Calculated properties

diamond cubic Si in Fd-3m, Ag on Si's site by G0W0@r2SCAN + r2SCAN relaxation energies (remark: less sure for a partly filled d or f shell; not converged with the cell's size; not checked against measurements) -> (1+/0) level relative to the valence band maximum 0.38 eV, (0/1−) level relative to the valence band maximum 0.92 eV [measured: Si (Fd-3m): defect level above the valence band = 0.34 eV (for Ag, donor, substitutional), defect level above the valence band = 0.34 eV (for Ag, 300 K, acceptor)]
S vacancy filled by CH in a freestanding 2H-WS2 monolayer by r2SCAN+rVV10 (remark: a carrier spreads over the cell; such values missed their lab check) -> (0/1−) level relative to the valence band maximum 0.51 eV, (0/1−) level's depth below the conduction band minimum 1.46 eV, (0/-1) charge transition level relative to the vacuum level -5.44 eV
Cr adatom on free-standing monolayer 2H-MoS2 by DFT-HSE06 (remark: such values missed their lab check) -> (1+/0) level relative to the valence band maximum 1.61 eV, (1+/0) level's depth below the conduction band minimum 0.61 eV, (+1/0) charge transition level relative to the vacuum level -4.77 eV
corundum (alumina), nitrogen replacing oxygen, energetically preferred configuration in each charge state by DFT-r2SCAN (remark: not checked against measurements) -> (0/1−) level relative to the valence band maximum 2.22 eV, pressure coefficient of the (0/-1) transition level relative to the valence band maximum 5 meV/GPa, pressure coefficient of the energy separation from the (0/-1) level up to the CBM 44 meV/GPa
monoclinic hafnium oxide, titanium interstitial defect, spin-polarized, total moment 0 μB at charge state 0 and 1 μB at charge state -1 by DFT-r2SCAN (remark: the spin is unsure; this method missed its lab check) -> (0/1−) level relative to the valence band maximum 4.29 eV, (0/1−) level's depth below the conduction band minimum 0.30 eV
beta-silicon nitride in P6_3/m, mercury replacing silicon, spin-polarized, total moment 2 μB at charge state 0 and 1 μB at charge state -1 by DFT-r2SCAN (remark: this method missed its lab check) -> (0/1−) level relative to the valence band maximum 0.43 eV, (0/1−) level's depth below the conduction band minimum 4.56 eV
Ga substituting for Te in free-standing monolayer GaTe by r2SCAN+rVV10 with spin–orbit coupling (remark: such values missed their lab check) -> (2+/1+) level relative to the valence band maximum -0.80 eV, (2+/1+) level's depth below the conduction band minimum 2.51 eV, (+2/+1) charge transition level relative to the vacuum level -6.21 eV, (1+/0) level relative to the valence band maximum 0.00 eV, (1+/0) level's depth below the conduction band minimum 1.71 eV, (+1/0) charge transition level relative to the vacuum level -5.41 eV
HfZrO4 in P-1, Ti on Zr's site, an ordered alloy by DD-RSH-CAM (remark: less sure for a partly filled d or f shell; this method missed its lab check) -> (0/1−) level relative to the valence band maximum 4.14 eV, (0/1−) level's depth below the conduction band minimum 2.38 eV, (1−/2−) level relative to the valence band maximum 5.94 eV, (1−/2−) level's depth below the conduction band minimum 0.57 eV
cubic dysprosium oxide, tungsten interstitial defect by r2SCAN with HSE06 band edges (remark: a lower state may be missing; spin-orbit coupling matters here, and is left out; less sure for a partly filled d or f shell; an unsure finite-size correction; the host's gap may be too narrow) -> (6+/5+) level relative to the valence band maximum 1.51 eV, (6+/5+) level's depth below the conduction band minimum 3.94 eV
zinc-blende InP in F-43m, K on In's site by r2SCAN+rVV10 with HSE06 band edges + a polaron self-interaction correction (remark: may be too deep; a charge may not be stable) -> (1−/2−) level relative to the valence band maximum 1.05 eV, (1−/2−) level's depth below the conduction band minimum 0.36 eV
O replacing one S atom in isolated 1L puckered SnS by dielectric-dependent range-separated hybrid r2SCAN (remark: the defect holds the carrier little better than the perfect sheet does; the same atoms are lower as another defect; such values missed their lab check) -> (0/2−) level relative to the valence band maximum 2.79 eV, (0/2−) level's depth below the conduction band minimum 0.29 eV, (0/-2) charge transition level relative to the vacuum level -2.88 eV
beta-gallium oxide, tellurium replacing oxygen, on O bonded to 4 Ga at 2.01 Å on average, magnetization 0 μB per cell at charge +6 and 1 μB per cell at charge +5, not the lowest-energy form at charge +5 by HISS (remark: it has rearranged away from the named sites; the same atoms are lower as another defect; one charge is never the lowest (negative U); an unsure charge correction; this method missed its lab check) -> (6+/5+) level relative to the valence band maximum 2.57 eV, (6+/5+) level's depth below the conduction band minimum 2.82 eV
α-quartz SiO2 in P3221, B on Si's site, net spin 1 μB at charge 0 and 0 μB at charge -1 by HISS (remark: this method missed its lab check) -> (0/1−) level relative to the valence band maximum 2.62 eV, (0/1−) level's depth below the conduction band minimum 6.35 eV
IGZO in P2/m, nitrogen replacing oxygen next to tungsten replacing indium, cations ordered, energetically most favourable configuration at each charge by DD-r2SCAN (remark: not checked against measurements) -> (2+/1+) level relative to the valence band maximum 2.88 eV, pressure coefficient of the (+2/+1) transition level relative to the valence band maximum -23 meV/GPa, pressure coefficient of the energy separation from the (+2/+1) level up to the CBM 46 meV/GPa
wurtzite gallium nitride, phosphorus replacing nitrogen next to a nitrogen-site vacancy, energetically preferred configuration in each charge state by DFT-HSE06 (remark: its two charges lie on unlike sites or axes; not checked against measurements) -> (1+/0) level relative to the valence band maximum 2.77 eV, pressure coefficient of the (+1/0) transition level relative to the valence band maximum -9 meV/GPa, pressure coefficient of the energy separation from the (+1/0) level up to the CBM 47 meV/GPa
Ni interstitial embedded within the layer of free-standing monolayer InSe by rev-vdW-DF2 (remark: such values missed their lab check) -> (1+/0) level relative to the valence band maximum 0.29 eV, (1+/0) level's depth below the conduction band minimum 1.17 eV, (+1/0) charge transition level relative to the vacuum level -5.86 eV
a vacancy of B beside a vacancy of N in free-standing monolayer h-BN by dielectric-dependent range-separated hybrid r2SCAN (remark: an unsure charge correction; such values missed their lab check) -> (1−/2−) level relative to the valence band maximum 7.62 eV, (-1/-2) charge transition level relative to the vacuum level -0.23 eV
an adatom of F on free-standing monolayer 2H-WSe2 by dielectric-dependent range-separated hybrid r2SCAN (remark: such values missed their lab check) -> (1+/0) level relative to the valence band maximum 0.38 eV, (1+/0) level's depth below the conduction band minimum 2.20 eV, (+1/0) charge transition level relative to the vacuum level -5.39 eV, (0/1−) level relative to the valence band maximum 0.99 eV, (0/1−) level's depth below the conduction band minimum 1.59 eV, (0/-1) charge transition level relative to the vacuum level -4.78 eV
V_S–V_S (adjacent, same plane) in free-standing 1T-ZrS2 monolayer by r2SCAN+rVV10 (remark: a shallow level, mostly set by the cell's size; depends on the cell's size; an unsure charge correction; such values missed their lab check) -> (2+/1+) level relative to the valence band maximum 1.02 eV, (2+/1+) level's depth below the conduction band minimum 0.51 eV, (+2/+1) charge transition level relative to the vacuum level -5.78 eV
rhombohedral barium titanate in R3m, carbon replacing oxygen by DFT-HSE06 (remark: a charge may not be stable; the host's gap is unsure) -> (4+/1+) level relative to the valence band maximum 2.83 eV, (4+/1+) level's depth below the conduction band minimum 1.46 eV
4H-silicon carbide, beryllium replacing carbon, at a cubic (k) C lattice site, total spin moment 1 μB in the -1 charge state and 0 μB in the -2 charge state by HISS (remark: the same atoms are lower as another defect; this method missed its lab check) -> (1−/2−) level relative to the valence band maximum 2.57 eV, (1−/2−) level's depth below the conduction band minimum 1.11 eV [measured: SiC (6H, P63mc): defect level above the valence band = 0.6 eV (for Be, acceptor, second level, thermal ionisation); SiC (phase not stated): defect level above the valence band = 0.6 eV (for Be, acceptor, second of two levels, simplified model analysis, Hall measurements)]
Se adatom on freestanding monolayer 1T-SnSe2 by r2SCAN+rVV10 (remark: such values missed their lab check) -> (2+/0) level relative to the valence band maximum 0.10 eV, (2+/0) level's depth below the conduction band minimum 1.00 eV, (+2/0) charge transition level relative to the vacuum level -6.23 eV
diamond-cubic germanium, molybdenum substitutional, spin-polarized, total moment 2 μB at charge state 0 and 1 μB at charge state -1 by DFT-HSE06 (remark: the spin is unsure) -> (0/1−) level relative to the valence band maximum 0.72 eV, (0/1−) level's depth below the conduction band minimum 0.07 eV
macedonite (lead titanate), phosphorus replacing oxygen, 1b site, CN = 1 (Ti), d_avg = 1.76 Å by DD-RSH-CAM (remark: an unsure finite-size correction; a lower state may be missing; this method missed its lab check) -> (7+/1−) level relative to the valence band maximum 2.03 eV, (7+/1−) level's depth below the conduction band minimum 1.85 eV